Calculated properties

Q: What does rev-vdW-DF2//r2SCAN+rVV10 give for Hf(OMe)4 adsorbed on amorphous Si3N4 with 4.3 NH2 and 4.3 NH per nm² (coverage 0.86 per nm², intact) (remark: not checked against measurements; one small patch, and a learned potential made the glass; counts from the monomer, though the vapour can be largely dimers; the surface is metastable, as it has a lower form)?
A: The adsorption energy (negative if bound) is -1.97 eV.

Q: What does r2SCAN + T-matrix and Boltzmann transport give for a Rh-for-C substitution in 4H-SiC (defects of charge +1 on quasi-cubic C sites of the 4H lattice, mean over crystal directions, ignoring scattering by free carriers) (remark: this method missed its lab check on dopants that give free carriers; the defect's scattering is probably a little low)?
A: The lattice thermal conductivity (LTC) with 1 × 10^17 defects/cm^3 at room temperature is 423 W m-1 K-1, the phonon thermal conductivity at room temperature and a defect density of 1 × 10¹⁸ cm⁻³ is 394 W m-1 K-1, the phonon contribution to the thermal conductivity at room temperature with 1 × 10¹⁹ defects per cm³ is 293 W m-1 K-1 and the phonon thermal conductivity at room temperature and a defect density of 1 × 10²⁰ cm⁻³ is 130 W m-1 K-1.

Task: estimate the PBE0-D3(BJ) result for gaseous [Mg(NH2)2]2.
Answer: magnitude of the dipole moment 0.02 D, orbital energy of the HOMO -5.77 eV, calculated HOMO-LUMO energy gap 4.74 eV, E_ZPE 266.4 kJ mol⁻¹, standard molar entropy S°_m(298 K) 410 J/(mol K) and strongest IR band position (harmonic) 713 cm^-1

Task: estimate the PBEsol result for polar orthorhombic ZrO2 whose cation sites are 6.25% La and 3.12% Ti, with 1.56% of the O sites vacant to compensate (fully relaxed, single Zr29La2TiO63 SQS) (remark: not checked against measurements).
Answer: one third of the trace of the optical dielectric tensor 5.53

Task: estimate the PBEsol result for interstitial H at the (211) twin boundary in θ-CuAl2 (1 solute atom per 0.74 nm²) (remark: not checked against measurements).
Answer: E_seg,min (bulk interstitial reference in CuAl2, negative = bound) -0.11 eV

Q: What does r2SCAN + Boltzmann transport with a constant mean free path give for cubic Pt3Bi2S2 in I213 (structure optimized with r2SCAN) (remark: this method missed its lab check; the bands' parts of the mean Hall coefficient nearly cancel, so unequal scattering could change even its sign)?
A: The apparent carrier density 1/(e·abs(⟨RH⟩)) at 295 K is 4.59 ×10²² cm⁻³ and the Hall mobility per nm of mean free path at 295 K is 0.378 cm2/V·s.

Q: What does PBEsol give for LaScO3 crystallized in a perovskite lattice (monodomain P21/m phase under -3% (001) epitaxial strain, pseudocubic axes chosen so that a ≤ b, 0 K, lattice vectors fixed) (remark: not checked against measurements)?
A: The orientationally averaged static dielectric constant is 29.6, the through-thickness static relative permittivity is 36.9, the static dielectric constant ε0 in the a direction is 24.4, the zero-frequency dielectric constant for E ∥ b is 27.7 and the static dielectric constant along c is 36.9.

Q: What does harmonic transition-state theory on RPBE//rev-vdW-DF2 give for SiH2Cl(ads) → SiH2(ads) + Cl(ads) on NiSi(111) with mixed Ni/Si termination?
A: The log10 k_fwd (s⁻¹) at 200 °C is 6.8, the log10 k_fwd (s⁻¹) at 300 °C is 7.8, the log10 k_fwd (s⁻¹) at 400 °C is 8.5 and the log10 of the site-normalized backward rate constant in s⁻¹ at unit coverages, 300 °C is 4.0.

Task: estimate the RPBE on rescaled r2SCAN geometries result for a free-standing 1.07 nm diameter [110] nanowire of RhSi in P213 (46 atoms per repeat, as Rh23Si23, 300 K, current along the wire) (remark: not checked against measurements).
Answer: ballistic conductance Gb 1.64 G₀, Sharvin conductance per unit area 0.139 ×10¹⁵ S/m², bulk-normalized ballistic conductance per area 1.34 and conductivity normalised by its bulk value at the same constant τ 0.655

Task: estimate the r2SCAN with semicore states result for a Ga atom (bonded to 5 O at 1.82 to 2.04 Å) in InGaZnO4 (amorphous) (quenched, defect-free, sample ID 5) (remark: such values missed their lab check; a learned potential made the glass; the sign means little, as η is near 1).
Answer: C_Q(⁷¹Ga) -9.2 MHz

Task: estimate the ωB97M-V//ωB97X-D3(BJ) result for the gas-phase dissociative ionization e⁻ + Zr(SiMe3)Cl3 → Zr(SiMe3)Cl2 + Cl⁺ + 2 e⁻ (remark: not checked against measurements).
Answer: 0 K thermochemical threshold energy 18.24 eV

Q: What does HSE06 give for a Ge-for-Hf substitution in monoclinic HfZrO4 in Pc (polar orthorhombic phase, Hf and Zr in alternate (001) planes, charge -1, spin 1/2, about C1 symmetry, nucleus: O with 1 Ge at 1.86 Å, 1 Hf at 2.14 Å and 1 Zr at 2.20 Å, 1.86 Å from the atom with the most spin) (remark: this charge is never the stable one)?
A: The p-orbital spin population in the atom's PAW sphere is 0.082 electrons.